LiLuO2 (space group P63/mmc) / BEEF-vdW / V/N 14.7 Å³/atom
zircon-type hafnium silicate / DFT (PBEsol) / calculated band gap 5.46 eV [observed: HfSiO4 (amorphous): band gap = 6.0 eV]
MgHgSn2As4 (space group I-4) / MACE-MPA-0 (machine-learned potential) / elastic stiffness constant C44 16.59 GPa / ν (Hill average) 0.372 / polycrystalline longitudinal sound velocity 3.425 km s⁻¹ / S-wave velocity of the polycrystalline material 1.546 km s⁻¹ / Debye temperature derived from elastic moduli 168.8 K
CuY3Se6 (space group P-1) / HISS (remark: doubtful) / calculated E_g (direct) 0.698 eV
CdAg2SiSe3Te (space group Cm) / DFT (PBEsol) (remark: doubtful: the gap is so narrow that the bands may be inverted) / conduction-band effective mass 0.06 mₑ
TiPtSe4 (space group P-3m1) / r2SCAN+D3(BJ) / DOS within ~0.4 eV of E_F 0.269 states/eV per atom
ZrCoGe (space group Pnma), +1% biaxial strain in the (001) plane / AM05 / DOS within ~0.4 eV of E_F 0.732 states/eV per atom
SiSe2 (space group P-3m1) / HSE06+D3(BJ) / calculated E_g (direct) 1.944 eV